Computed values

Compound & Space group & Method & Calculated E_g [eV] \\
\hline
Au4 Ca3 Ga5 Zn2 & No. 71 & r²SCAN & 0.00 \\